Within r2SCAN on HSE06 geometries, the Cl–vacancy complex (Cl_{C}–Va_{Si}) in 4H-silicon carbide in P63mc, no. 186 (4H polytype, charge +1, spin 1, on the hexagonal site of Si and the quasi-cubic site of C, about Cs symmetry, nucleus: C with 3 Si at 1.83 to 1.84 Å, with the most spin, mean of 2 alike) (remark: in a test radical the isotropic part was over 25% off the all-electron value) is found to have an isotropic ¹³C hyperfine coupling a of 76.1 MHz and an axial ¹³C hyperfine coupling b (A∥ = a + 2b) of 25.4 MHz.